| Crystal | System | Theory | Remark | Vertical offset of B above the highest atoms of the clean substrate [Å] | Distance between B and the closest Si atom [Å] | Distance between B and the closest Pt atom [Å] | Bader charge of the boron atom [e] |
|---|---|---|---|---|---|---|---|
| atomic boron adsorbed on the silicon-terminated (011) surface of PtSi | b < a < c setting, B coverage 1.3 nm⁻², lowest-energy site | rev-vdW-DF2 | metastable, as a structure with a displaced host atom lies lower | 0.64 | 1.92 | 2.29 | -0.92 |